DFT results

compound & space group & system & functional & result & experiment \\
\hline
Mn2SbPb & P-6m2 & +2% biaxial strain in the (0001) plane & DFT (PBE) & unit cell dimension a 4.218 Å; lattice constant c 5.670 Å; density 8.341 g/cm³; average distance from each atom to its closest neighbor 2.793 Å; shortest center-to-vertex distance in the Pb coordination polyhedron 2.835 Å; longest Pb bond length in the first coordination shell 2.835 Å & - \\
EuSnN$_{2}$ & P3m1 & (0001) biaxial strain, ε = +0.8% & DFT (PBE) & unit cell dimension a 3.785 Å; lattice constant c 5.958 Å; density 6.709 g/cm³; average distance from each atom to its closest neighbor 2.176 Å; shortest center-to-vertex distance in the N coordination polyhedron 2.057 Å; longest N bond length in the first coordination shell 2.512 Å & - \\
InGaAlP$_{3}$ & Cm & pressure: 4 GPa & DFT (PBE) & unit cell dimension a 13.03 Å; b 3.925 Å; lattice constant c 5.566 Å; density 3.927 g/cm³; average distance from each atom to its closest neighbor 2.371 Å; shortest center-to-vertex distance in the Ga coordination polyhedron 2.344 Å & - \\
β-NaS & P63/mmc & +1% uniaxial strain along [0001] & DFT (PBE) & unit cell dimension a 4.502 Å; lattice constant c 10.38 Å; density 2.007 g/cm³; average distance from each atom to its closest neighbor 2.541 Å; shortest center-to-vertex distance in the S coordination polyhedron 2.171 Å; longest S bond length in the first coordination shell 2.171 Å & unstrained NaS (β, Li2O2 type, P63/mmc): a = 4.494, c = 10.228 Å (X-ray diffraction), density = 2.05 g/cm³ \\